A W atom (in F5W; bonded to 5 F, and to O of the surface) of the adsorbed product of the step O-H* + WF6 → O-WF5* + HF on Si0.5Ge0.5(100), with OH on each dimer's Si and H on its Ge, on alternate sides of the row (coverage 0.82 per nm²) was studied in r²SCAN ΔSCF on r²SCAN+rVV10 geometries (remark: not checked against measurements; one random arrangement of the alloy; the product may have lower forms; less sure, as electrons probably drifted into a level that the hole pulls down; less sure for a transition metal in a compound), where its XPS chemical shift of W 4f7/2 vs. W bonded to 6 F in WF₆(g) equals -5.66 eV and its final-state relaxation contribution to the W 4f7/2 chemical shift from tungsten bonded to 6 fluorine atoms in the free WF₆ molecule equals -3.97 eV. Within HSE06 ΔSCF on r²SCAN+rVV10 geometries, a W atom (in F4HO2W; bonded to 4 F and O, and to O of the surface) of the adsorbed product of the step O-WF5* + H2O2 → O-WF4(OOH)* + HF (earlier: WF6 binds at O-H and loses F as HF) on OH-terminated α-cristobalite SiO₂(101) bearing 4.9 single Si–OH groups per square nanometer (surface coverage 0.61 nm⁻²) (remark: not checked against measurements; the product may have lower forms; less sure, as electrons probably drifted into a level that the hole pulls down; less sure for a transition metal in a compound) is found to have a XPS chemical shift of W 4f7/2 vs. W bonded to 6 F in WF₆(g) of -2.98 eV. Within r²SCAN ΔSCF on r²SCAN+rVV10 geometries, a W atom (in F6W; bonded to 6 F, and to O of the surface) of reacted WF6 (turned into F6OW (with O from the slab, on Al)) on AlN(101̄0) surface with every topmost Al capped by one OH and every topmost N by one H (surface coverage 1.08 nm⁻²) (remark: not checked against measurements; the surface is metastable, as it has a lower form; other products may be lower; less sure, as electrons probably drifted into a level that the hole pulls down; less sure for a transition metal in a compound) is found to have a XPS chemical shift of W 4f7/2 vs. W bonded to 6 F in WF₆(g) of -3.69 eV and a final-state relaxation contribution to the W 4f7/2 chemical shift from tungsten bonded to 6 fluorine atoms in the free WF₆ molecule of -1.56 eV. Within r²SCAN ΔSCF on r²SCAN+rVV10 geometries, a W atom (in F4W; bonded to 4 F, and to N and 2 Ti of the surface) of the adsorbed product of the step WF5* → WF4* + F* (earlier: WF6 dissociates at its bond to F) on clean TiN(100) surface (surface coverage 0.86 nm⁻²) (remark: not checked against measurements; the product may have lower forms; less sure for a transition metal in a compound) is found to have a W 4f7/2 BE shift from W with 6 bonded F neighbors in WF₆ vapor (WF of the adsorbate-free surface added) of -10.97 eV, an initial-state W 4f7/2 binding energy shift (vs. W bound to 6 F in gaseous WF₆, work function of the adsorbate-free surface added) of -6.38 eV and a final-state (FS) term of the W 4f7/2 CLS (ref. W bound to 6 F in WF₆ gas, adsorbate-free surface WF added) of -4.59 eV.